Computed values

[DFT (r2SCAN)] hexagonal BaLaPd4Sn2 (10-11) (P-6m2), terminated by Pd over Pd and, on the other side, terminated by Sn over Pd: average surface formation energy = 0.99 J/m^2, average isotropic surface stress (positive = tensile) = 0.7 N/m
[r2SCAN on a learned potential's paths] MAX-phase Zr2InN, nitrogen vacancy (Va(N)) diffusion, path: the easiest: diffusion energy barrier = 3.06 eV
[DFT (r2SCAN)] triclinic Ba5Mo2N7 (001) (P-1), terminated by MoN over BaN: surface energy per unit area = 1.03 J/m^2
[r2SCAN with HSE06 band edges] monoclinic Sr3Al2P4 (C2/c), substitutional magnesium impurity at the aluminum site (Mg(Al)), at the defect's most favorable μ limit (remark: further charges may be stable): formation energy (charge +1, Fermi level at VBM) = 1.09 eV, formation energy (charge 0, Fermi level at VBM) = 1.08 eV, formation energy (charge -1, Fermi level at VBM) = 1.23 eV
[r2SCAN with HSE06 band edges] triclinic AgZn3InS5 (P1), substitutional aluminum impurity at the zinc site (Al(Zn)), at (0.5, 0.94, 0.79) on Wyckoff site 1a, growth optimized to form this defect (remark: further charges may be stable): midgap formation energy = 0.03 eV
[r2SCAN+rVV10] hexagonal BaPdSb (10-11) (P-6m2), terminated by Sb over Ba: WF = 3.84 eV
[r2SCAN with HSE06 band edges] orthorhombic magnesium metasilicate (Pbca), silicon antisite on the magnesium site (Si(Mg)), multiplicity 8, Wyckoff letter c, fractional position 0.14, 0.12, 0.15 (remark: further charges may be stable): transition level ε(0/+2) measured from the VBM = 4.89 eV, transition level ε(0/+2) measured down from the CBM = 1.88 eV
[r2SCAN+rVV10 with HSE06 band edges] rhombohedral SrCaTeSe (R3m), substitutional lithium impurity at the calcium site (Li(Ca)), at the defect's most favorable μ limit (remark: further charges may be stable): midgap formation energy = 0.11 eV